Simulation summary

- geikielite (TiMgO₃) (R3̄, No. 148), (0001) surface plane: r2SCAN meta-GGA surface energy per unit area 1.21 J/m²
- Nb₂ZrC₂ (C2/c, No. 15): r2SCAN meta-GGA shear modulus 111 GPa, Young's modulus E 283 GPa
- half-Heusler RuVSb (F4̄3m, No. 216): HSE06 hybrid DFT calculated band gap 1.16 eV
- CuZrSiAs (P4/nmm, No. 129): r2SCAN meta-GGA B0 133 GPa
- Ni₂Hf₂Mg₃ (Cmmm, No. 65): r2SCAN meta-GGA B0 71 GPa
- MgSr₂P₂ (Cmc2₁, No. 36): r2SCAN+rVV10 shear modulus 31 GPa, Young's modulus E 78 GPa
- Ti₂ScN₃ (P3̄m1, No. 164), species: O2: r2SCAN meta-GGA energy released on O₂ uptake 8.04 eV per molecule, relative mass taken up as O₂ in the first step 2.6 %
- CuTi₅Sb₂ (I4/mcm, No. 140): r2SCAN meta-GGA volume per atom 17.4 Å^3/atom